First-principles data

crystal	space group	system	functional	remark	principal ²⁷Al hyperfine coupling of smallest magnitude [MHz]	intermediate-magnitude principal value of the ²⁷Al hyperfine tensor [MHz]	principal ²⁷Al hyperfine coupling of largest magnitude [MHz]
AlN	-	germanium-on-aluminum substitution adjacent to a nitrogen monovacancy, charge -1, spin 1/2, about Cs symmetry, nucleus: Al with 3 N at 1.92 to 1.96 Å, 2.77 Å from the atom with the most spin, mean of 2 alike	HSE06 hybrid DFT	this charge is never the stable one; the isotropic part lacks core polarization	290	298	348
alpha-Al2O3	R-3c, No. 167	germanium-on-aluminum substitution adjacent to a magnesium-on-aluminum substitution, charge +1, spin 1/2, about C1 symmetry, nucleus: Al with 6 O at 1.79 to 2.22 Å, 2.22 Å from the atom with the most spin	HSE06 hybrid DFT	HSE06, which gave the structure, may spread the hole too far; the isotropic part lacks core polarization	-15.7	-19.1	-19.3